Computed values

Crystal  Space group  Case  Functional  Result
Ag₂SiSe₃  Cmc2₁  Ga substitutional on Si  the study of a defect (r2SCAN+rVV10, against HSE06's band edges)  E_f(defect) at E_F = (E_V + E_C)/2 for the most favorable chemical potentials -0.09 eV
Pb₉TiO₁₁  P1  spin polarisation off  r2SCAN+rVV10  E_form -1.53 eV per atom